{"formula": "a free-standing (111) film of 6 cation layers cut from monoclinic (P21/c) ZrO2", "case": "bare, doped with 2 Gd for Zr and 1 O vacancy per 49 Å² cell, dopants in the second cation layer", "xc": "r²SCAN+rVV10", "remark": "not checked against measurements", "average effective coordination number of Gd": 6.65, "average Gd–ligand distance in the first coordination shell [Å]": 2.325, "average Bader effective charge of Gd [e]": 2.13, "d_min(Gd–Gd) [Å]": 3.57, "minimum distance r_min from Gd to the O vacancy site [Å]": 3.54, "average change in bond vectors far from the dopants [Å]": 0.06}
{"formula": "As vacancy near the pseudomorphic Al0.25Ga0.75As/GaAs(001) interface", "case": "7.8 Å from interface 2 on the Al0.25Ga0.75As side, at a site with 1 Al and 3 Ga nearest neighbours", "xc": "TASK", "remark": "one site in one model; the same calculation in HSE06 missed its lab check", "effective electron correlation energy, U_eff, of the defect in charge state +2 [eV]": -0.39, "effective electron correlation energy, U_eff, of the defect in charge state +1 [eV]": 1.10, "effective electron correlation energy, U_eff, of the defect in charge state 0 [eV]": 0.02}
{"formula": "zinc-blende InP", "sg": "F-43m", "case": "Be on In's site next to N on P's site, in its lowest form at each charge", "xc": "DD-r²SCAN", "defect relaxation volume in charge state +2 at EF = E_VBM [Å³]": 15.0, "Ω_rel for q = +2 with EF at the conduction-band minimum [Å³]": 43.1, "biaxial strain coefficient of the defect formation energy ((001) plane, tensile positive), lowest value over all orientations, charge state +2, Fermi energy at the valence-band edge [meV/%]": -92, "largest (most positive) strain derivative of the formation energy among defect orientations, (001) biaxial tension, charge state +2, Fermi level at the valence band maximum [meV/%]": 3, "strain derivative of the defect formation energy for uniaxial stress along [110] (tensile strain positive), charge state +2, EF at the VBM, minimum over defect orientations [meV/%]": -59, "upper limit over orientations of the formation energy vs. tensile strain slope, uniaxial stress along [110], charge +2, Fermi energy at the valence band edge [meV/%]": 23}
{"formula": "outward diffusion of F at the Si/Ti-terminated Ti5Si3(0001) surface", "case": "the most weakly bound atom of an adsorbed layer of 4.2 F atoms/nm² (2 per cell), with the others left on the surface, from its most stable site 2.15 to 4.3 Å deep to that up to 2.15 Å deep", "xc": "BEEF-vdW on rescaled rev-vdW-DF2 geometries", "remark": "not checked against measurements", "overall barrier height excluding zero-point energy [eV]": 2.21}